compound; case; functional; remark; result
SiCl/RuSi(110), CsCl-type, Ru/Si-terminated surface; surface cell area 0.97 nm²; RPBE//rev-vdW-DF2; not checked against measurements; "Ē_f per adsorbate (θ = 9.3 nm⁻², zero of energy: SiH4(g), HCl(g), H2(g)) -0.48 eV; Ē_f per adsorbate (θ = 10.3 nm⁻², zero of energy: SiH4(g), HCl(g), H2(g)) -0.29 eV"
N(CH3)2 adsorbed on Mo(111); surface cell area 1.2 nm²; rev-vdW-DF2; -; Ē_f per adsorbate (θ = 5.8 nm⁻², zero of energy: CH4(g), NH3(g), H2(g)) 1.06 eV
an adlayer of atomic P on Ni/Si-terminated NiSi(010) (axes b < a < c); 1.16 nm² cell; optB88-vdW//rev-vdW-DF2; not checked against measurements; "mean energy of formation per adsorbate from PH3(g) and H2(g) at 0.9 per nm² -1.38 eV; mean energy of formation per adsorbate from PH3(g) and H2(g) at 3.5 per nm² -1.38 eV; mean energy of formation per adsorbate from PH3(g) and H2(g) at 5.2 per nm² -1.15 eV; mean energy of formation per adsorbate from PH3(g) and H2(g) at 6.9 per nm² -0.99 eV; mean energy of formation per adsorbate from PH3(g) and H2(g) at 10.4 per nm² -0.76 eV; mean energy of formation per adsorbate from PH3(g) and H2(g) at 13.9 per nm² -0.61 eV"
C/NiAl(110) adlayer system with atomic C on the mixed Al/Ni termination; surface cell area 0.94 nm²; r2SCAN+rVV10//rev-vdW-DF2; "not checked against measurements; the surface itself rearranges"; "mean energy of formation per adsorbate from CH4(g) and H2(g) at 6.4 per nm² 2.86 eV; mean energy of formation per adsorbate from CH4(g) and H2(g) at 8.5 per nm² 2.94 eV"
adlayer of RuCp on Ru(0001); surface cell area 1.59 nm²; rev-vdW-DF2; "not checked against measurements; a forced packing, past saturation"; average formation energy per adsorbate with respect to solid Ru, CH4 gas and H2 gas, 5.0 adsorbates/nm² 5.81 eV
homoepitaxial Co adatom layer on Co(0001); surface cell area 0.85 nm²; optB88-vdW//rev-vdW-DF2; not checked against measurements; "E_form per adsorbate (mean, 1.2 nm⁻², μ_Co = bulk Co) 0.98 eV; E_form per adsorbate (mean, 18.8 nm⁻², μ_Co = bulk Co) 0.02 eV"
adlayer of Cp on Al-terminated γ-TiAl(110); surface cell area 1.37 nm²; optB88-vdW//rev-vdW-DF2; not checked against measurements; "mean energy of formation per adsorbate from CH4(g) and H2(g) at 0.7 per nm² 5.24 eV; mean energy of formation per adsorbate from CH4(g) and H2(g) at 1.5 per nm² 5.23 eV; mean energy of formation per adsorbate from CH4(g) and H2(g) at 2.2 per nm² 5.29 eV; mean energy of formation per adsorbate from CH4(g) and H2(g) at 2.9 per nm² 5.32 eV; mean energy of formation per adsorbate from CH4(g) and H2(g) at 3.7 per nm² 5.47 eV"
(110) facet of CoSi2, Co/Si-terminated, with adsorbed SiF; surface cell area 1.21 nm²; r2SCAN+rVV10//rev-vdW-DF2; not checked against measurements; "Ē_f per adsorbate (θ = 0.8 nm⁻², zero of energy: HF(g), SiH4(g), H2(g)) -2.26 eV; Ē_f per adsorbate (θ = 2.5 nm⁻², zero of energy: HF(g), SiH4(g), H2(g)) -2.06 eV; Ē_f per adsorbate (θ = 4.9 nm⁻², zero of energy: HF(g), SiH4(g), H2(g)) -2.02 eV; Ē_f per adsorbate (θ = 7.4 nm⁻², zero of energy: HF(g), SiH4(g), H2(g)) -2.05 eV; Ē_f per adsorbate (θ = 9.9 nm⁻², zero of energy: HF(g), SiH4(g), H2(g)) -1.97 eV; Ē_f per adsorbate (θ = 10.7 nm⁻², zero of energy: HF(g), SiH4(g), H2(g)) -1.87 eV"
an adlayer of Me-amd on Cu(111); 1.41 nm² cell, Me-amd: N,N'-dimethylacetamidinate; rev-vdW-DF2; not checked against measurements; "Ē_f per adsorbate (θ = 0.7 nm⁻², zero of energy: CH4(g), NH3(g), H2(g)) 3.74 eV; Ē_f per adsorbate (θ = 1.4 nm⁻², zero of energy: CH4(g), NH3(g), H2(g)) 3.76 eV; Ē_f per adsorbate (θ = 2.1 nm⁻², zero of energy: CH4(g), NH3(g), H2(g)) 3.74 eV; Ē_f per adsorbate (θ = 2.8 nm⁻², zero of energy: CH4(g), NH3(g), H2(g)) 3.76 eV; Ē_f per adsorbate (θ = 3.5 nm⁻², zero of energy: CH4(g), NH3(g), H2(g)) 3.90 eV; Ē_f per adsorbate (θ = 4.3 nm⁻², zero of energy: CH4(g), NH3(g), H2(g)) 4.35 eV"
Si-terminated C54-TiSi2(111) with an adlayer of NH2; surface cell area 1.36 nm²; rev-vdW-DF2; "not checked against measurements; the surface itself rearranges"; "mean energy of formation per adsorbate from NH3(g) and H2(g) at 2.9 per nm² -0.76 eV; mean energy of formation per adsorbate from NH3(g) and H2(g) at 5.9 per nm² -0.73 eV; mean energy of formation per adsorbate from NH3(g) and H2(g) at 10.3 per nm² -0.54 eV"
an adlayer of atomic Si on Ni-terminated δ-Ni2Si(100) (axes b < a < c); 1.05 nm² cell; RPBE//rev-vdW-DF2; not checked against measurements; mean energy of formation per adsorbate from SiH4(g) and H2(g) at 15.3 per nm² -0.23 eV
adlayer of CHC on the Si-terminated (111) surface of NiSi2; surface cell area 1.15 nm²; rev-vdW-DF2; "not checked against measurements; the surface itself rearranges; lies above a mixture of thinner and denser layers in rev-vdW-DF2"; "mean energy of formation per adsorbate from CH4(g) and H2(g) at 2.6 per nm² 3.56 eV; mean energy of formation per adsorbate from CH4(g) and H2(g) at 3.5 per nm² 3.54 eV; mean energy of formation per adsorbate from CH4(g) and H2(g) at 9.5 per nm² 3.78 eV"